Computed values

Crystal & Space group & Case & Functional & Remark & Result \\
\hline
TaTiSi$_{2}$ & - & (100) film, about 10 Å thick (on the ordered crystal's own axes), with Nb for the outermost Ti & r2SCAN & - & density of states N(E) averaged over approximately E$_{F}$ ± 0.2 eV 0.569 states/eV per atom \\
(001) MnAs surface & Pnma, #62 & 11.9 Å film & AM05 & - & density of states N(E) averaged over approximately E$_{F}$ ± 0.2 eV 0.731 states/eV per atom; spin polarization ratio near the Fermi energy -26.46 %; largest on-site spin moment 2.832 μB \\
(11$\bar{2}$0) PtCoO$_{2}$ surface & R$\bar{3}$m, #166 & 8.4 Å film & PBEsol & - & density of states N(E) averaged over approximately E$_{F}$ ± 0.2 eV 0.485 states/eV per atom \\
Y$_{2}$AlSnSi$_{2}$ & C2/m, #12 & - & PBEsol & - & density of states N(E) averaged over approximately E$_{F}$ ± 0.2 eV 0.385 states/eV per atom \\
HfPtSe$_{3}$Te & Pm, #6 & - & rev-vdW-DF2 & - & density of states N(E) averaged over approximately E$_{F}$ ± 0.2 eV 0.203 states/eV per atom \\
(111) La$_{3}$Ga surface & Pm$\bar{3}$m, #221 & 14.3 Å film & PBE & - & density of states N(E) averaged over approximately E$_{F}$ ± 0.2 eV 1.272 states/eV per atom \\
NiCu$_{3}$ & Pmmm, #47 & - & r2SCAN & doubtful & density of states N(E) averaged over approximately E$_{F}$ ± 0.2 eV 0.497 states/eV per atom \\
L12 Fe$_{3}$Pd & - & - & r2SCAN & - & density of states N(E) averaged over approximately E$_{F}$ ± 0.2 eV 0.971 states/eV per atom; average band velocity magnitude at E$_{F}$ 3.141 10⁵ m/s; spin polarization ratio near the Fermi energy -74.93 %; largest on-site spin moment 3.036 μB \\
(100) Sc$_{3}$RuC$_{4}$ surface & Immm, #71 & 8.2 Å film & PBEsol & - & density of states N(E) averaged over approximately E$_{F}$ ± 0.2 eV 0.588 states/eV per atom \\
Y$_{2}$CH$_{2}$ & P$\bar{3}$m1, #164 & - & PBE & doubtful & density of states N(E) averaged over approximately E$_{F}$ ± 0.2 eV 0.086 states/eV per atom \\
LiAg$_{2}$Ga & Fm$\bar{3}$m, #225 & - & PBE & - & density of states N(E) averaged over approximately E$_{F}$ ± 0.2 eV 0.280 states/eV per atom; average band velocity magnitude at E$_{F}$ 11.84 10⁵ m/s \\
(11$\bar{2}$0) LiMoC$_{2}$ surface & R$\bar{3}$m, #166 & 7.7 Å film & LDA & - & density of states N(E) averaged over approximately E$_{F}$ ± 0.2 eV 0.300 states/eV per atom \\